{"formula": "a-InGaZnO4 (cooling rate 3 K/ps)", "case": "Zn atom (bonded to 4 O; 3.71 Å from the defect) at an O vacancy (charge 0; the missing O was bonded to 3 In and 1 Zn; nearest metals In at 1.4 Å, In at 2.0 Å, In at 2.7 Å, Zn at 2.7 Å and Ga at 3.1 Å)", "xc": "DFT-r2SCAN", "remark": "not checked against measurements; a learned potential made the glass; it may ionize in a larger cell; with the core hole its sign may differ", "ΔEB(Zn 1s, initial state) with respect to the pristine-film Zn average [eV]": 0.26, "Zn 1s BE shift (initial state only, same atom, defective minus pristine) [eV]": 0.08}